DFT results

the reaction AlH2(Me-amd)* → AlH(Me-amd)* + H* on Al/Ni-terminated NiAl(110) (Me-amd: N,N'-dimethylacetamidinate) was studied in RPBE//rev-vdW-DF2, where its forward activation barrier from the adsorbed reactant equals 0.08 eV and its saddle-point energy with respect to the gaseous reactant equals -1.25 eV.